Calculated properties

compound, space group, functional, result
SnIrTe, P21, r2SCAN meta-GGA, elastic constant C46 -22.1 GPa
Gd2PtAl6Si4, R-3m, r2SCAN meta-GGA, elastic constant C11 170 GPa; elastic constant C12 60.0 GPa; elastic constant C13 50.4 GPa; elastic constant C33 153 GPa; elastic constant C44 53.6 GPa; elastic constant C14 12.4 GPa